Computed values

RhAl (CsCl prototype), Σ3 (112)[1-10] symmetric tilt grain boundary, Cu on Rh site, 1 solute atom per 0.87 nm²
functional: r²SCAN
remark: not checked against measurements
lowest segregation energy, referenced to a substitutional site in bulk RhAl (negative values favour segregation): -0.75 eV